With r²SCAN, we obtain for the 60° perfect dislocation in GaAs (gallium(III) arsenide) in F-43m (Burgers vector 1/2⟨110⟩, line along ⟨110⟩, glide plane (111), core structure: glide set, with a 5/7 ring and a single period, dipole array with cores 20 Å apart) (remark: not checked against measurements) a minimum bond angle at the As core of 83 degrees, a max. bond angle, As dislocation core of 137 degrees, a lower bound of the signed atomic volume change (Voronoi, vs. bulk) at the arsenic core of -7.4 % and a maximum Voronoi volumetric strain of an atom at the As core, relative to bulk of 10.9 %.
With r²SCAN, we obtain for the perfect 60° dislocation in CdTe in F-43m (Burgers vector 1/2⟨110⟩, line along ⟨110⟩, glide plane (111), lowest core structure found, dipole array with cores 22 Å apart) (remark: not checked against measurements) a minimum bond angle at the Cd core of 58 degrees, a max. bond angle, Cd dislocation core of 153 degrees, a lower bound of the signed atomic volume change (Voronoi, vs. bulk) at the cadmium core of -14.5 % and a maximum Voronoi volumetric strain of an atom at the Cd core, relative to bulk of 14.6 %.
With r²SCAN, we obtain for the Shockley partial of 90° character in BP (boron monophosphide) in F-43m (Burgers vector 1/6⟨112⟩, line along ⟨110⟩, glide plane (111), core structure: glide set, with the double-period reconstruction, dipole array with cores 16 Å apart) (remark: not checked against measurements) a minimum bond angle at the B core of 92 degrees, a max. bond angle, B dislocation core of 135 degrees, a lower bound of the signed atomic volume change (Voronoi, vs. bulk) at the boron core of -7.7 % and a maximum Voronoi volumetric strain of an atom at the B core, relative to bulk of 8.8 %.
With r²SCAN, we obtain for the Shockley partial of 90° character in InP (indium(III) phosphide) in F-43m (Burgers vector 1/6⟨112⟩, line along ⟨110⟩, glide plane (111), core structure: glide set, with the double-period reconstruction, dipole array with cores 20 Å apart) (remark: not checked against measurements) a minimum bond angle at the P core of 92 degrees, a max. bond angle, P dislocation core of 133 degrees, a lower bound of the signed atomic volume change (Voronoi, vs. bulk) at the phosphorus core of -5.9 % and a maximum Voronoi volumetric strain of an atom at the P core, relative to bulk of 6.3 %.
Calculations on the perfect 60° dislocation in AlP in F-43m (Burgers vector 1/2⟨110⟩, line along ⟨110⟩, glide plane (111), core structure: shuffle set, with a fivefold column, dipole array with cores 18 Å apart) with r²SCAN (remark: not checked against measurements) yield a minimum bond angle at the P core of 71 degrees, a max. bond angle, P dislocation core of 144 degrees, a lower bound of the signed atomic volume change (Voronoi, vs. bulk) at the phosphorus core of -8.6 % and a maximum Voronoi volumetric strain of an atom at the P core, relative to bulk of 9.0 %.
With r²SCAN, we obtain for the (0001) Shockley partial with b = 1/3⟨1-100⟩ and 30° character in AlN (aluminium nitride) in P6$_3$mc (Burgers vector 1/3⟨1-100⟩, line along ⟨11-20⟩, glide plane (0001), core structure: Al core: glide set, with its core atoms paired along the line; N core: glide set, unreconstructed, dipole array with cores 14 Å apart) (remark: not checked against measurements; the cell has little or no gap, so it may not be converged) a minimum bond angle at the Al core of 88 degrees and a max. bond angle, Al dislocation core of 126 degrees.
Calculations on the 60° perfect dislocation in ZnSe (zinc(II) selenide) in F-43m (Burgers vector 1/2⟨110⟩, line along ⟨110⟩, glide plane (111), core structure: glide set, with a 5/7 ring and a single period, dipole array with cores 20 Å apart) with r²SCAN (remark: not checked against measurements) yield a minimum bond angle at the Zn core of 92 degrees, a max. bond angle, Zn dislocation core of 148 degrees, a lower bound of the signed atomic volume change (Voronoi, vs. bulk) at the zinc core of -5.8 % and a maximum Voronoi volumetric strain of an atom at the Zn core, relative to bulk of 15.6 %.
With r²SCAN, we obtain for the Shockley partial of 30° character in BN (boron nitride) in F-43m (Burgers vector 1/6⟨112⟩, line along ⟨110⟩, glide plane (111), core structure: shuffle set, without the glide set's core column, dipole array with cores 12 Å apart) (remark: not checked against measurements) a minimum bond angle at the B core of 102 degrees, a max. bond angle, B dislocation core of 118 degrees, a lower bound of the signed atomic volume change (Voronoi, vs. bulk) at the boron core of -4.3 % and a maximum Voronoi volumetric strain of an atom at the B core, relative to bulk of 29.9 %.
Calculations on the Shockley partial of 90° character in InAs (indium(III) arsenide) in F-43m (Burgers vector 1/6⟨112⟩, line along ⟨110⟩, glide plane (111), core structure: glide set, with the single-period reconstruction, dipole array with cores 21 Å apart) with r²SCAN (remark: not checked against measurements) yield a minimum bond angle at the In core of 95 degrees, a max. bond angle, In dislocation core of 137 degrees, a lower bound of the signed atomic volume change (Voronoi, vs. bulk) at the indium core of -4.6 % and a maximum Voronoi volumetric strain of an atom at the In core, relative to bulk of 6.7 %.
With r²SCAN, we obtain for the Shockley partial of 30° character in ZnS (zinc(II) sulfide) in F-43m (Burgers vector 1/6⟨112⟩, line along ⟨110⟩, glide plane (111), core structure: glide set, unreconstructed, dipole array with cores 18 Å apart) (remark: not checked against measurements) a minimum bond angle at the Zn core of 95 degrees, a max. bond angle, Zn dislocation core of 126 degrees, a lower bound of the signed atomic volume change (Voronoi, vs. bulk) at the zinc core of -2.2 % and a maximum Voronoi volumetric strain of an atom at the Zn core, relative to bulk of 14.1 %.
With r²SCAN, we obtain for the Shockley partial of 90° character in Si (elemental silicon) in Fd-3m (Burgers vector 1/6⟨112⟩, line along ⟨110⟩, glide plane (111), core structure: glide set, with the double-period reconstruction, dipole array with cores 19 Å apart) (remark: not checked against measurements) a lower end of the bond-angle range in the core region of 94 degrees, a θ$_{max}$ at the core of 134 degrees, a (ΔV/V$_{bulk}$)_min of the atomic Voronoi cells at the core of -5.9 % and an upper limit of the per-atom Voronoi volume change with respect to the perfect crystal, core region of 6.6 %.
With r²SCAN, we obtain for the Frank–Shockley partial dislocation in ZnO (zinc(II) oxide) in P6$_3$mc (Burgers vector 1/6⟨2-203⟩, line along ⟨11-20⟩, fault plane (0001), lowest core structure found, dipole array with cores 13 Å apart) (remark: not checked against measurements) a minimum bond angle at the Zn core of 77 degrees, a max. bond angle, Zn dislocation core of 131 degrees, a lower bound of the signed atomic volume change (Voronoi, vs. bulk) at the zinc core of -8.5 % and a maximum Voronoi volumetric strain of an atom at the Zn core, relative to bulk of 14.9 %.